Calculated properties

Mo (Im-3m), uniaxial strain ε = +1.5% along [001] / PBEsol / electron-phonon resistivity at 300 K: 5 μΩ·cm [observed: unstrained Mo (bcc, Im-3m): resistivity = 5.2 μΩ cm (273 K)]
RbNaCdSnCl6 (R3) / WC / calculated E_g: 2.3 eV
InAl5P6 (C222) / LAK / calculated E_g: 2.4 eV
PtPdSi4 (P4/mmm) / r2SCAN+SOC / average volume per atom: 16 A^3/atom